Computed values

Calculations on Zr8N3O2 (space group C2/m) with DFT-PBEsol yield a density of states within about 0.4 eV of the Fermi level of 0.524 states/eV per atom, a shear modulus (Hill average) of 107.6 GPa, a Young's modulus (Hill average) of 271.7 GPa, a Poisson's ratio (Hill average) of 0.263, a longitudinal speed of sound in a polycrystal of 6.861 km/s and a transverse speed of sound in a polycrystal of 3.891 km/s. With r²SCAN+D3(BJ), we obtain for a neutral missing Te atom (site 2 of 2) in trigonal ordered HfS0.4Se1.2Te0.4 (space group P3m1, No. 156) (45-site supercell) a density of states within about 0.4 eV of the Fermi level of 0.275 states/eV per atom.